DFT results

Ir (Fm3̄m), decohesion at a (111) layer of lanthanum atoms substituting for iridium, 1 La per 4 primitive in-plane unit cells (planar density 3.91 × 10¹⁴ cm⁻²), electrically neutral cell, fracture plane between layers initially 2.22 Å apart
functional: r²SCAN+rVV10 on r²SCAN geometries
remark: not checked against measurements; r2SCAN probably overstates the clean faces' magnetism
W_sep(with La) − W_sep(pure) per La atom for rigid cleavage: -1.84 eV
peak cohesive stress in unrelaxed cleavage, approximated by the stress at r2SCAN's peak-stress opening: 32.7 GPa
estimated change in peak cohesive stress (σ_max − σ_max,pure)/σ_max,pure at the r2SCAN peak-traction opening: -27.4 %